Computed values

- the reaction RuCp2* → Ru(cyclo[CCHCHCHCH])(Cp)* + H* on Ru(0001) precovered with 3.8 NH per nm², 1.59 nm² cell: optB88-vdW//rev-vdW-DF2 (remark: the same calculation in rev-vdW-DF2 missed its lab check on clean surfaces' barriers) reaction barrier measured from the adsorbed reactant 0.51 eV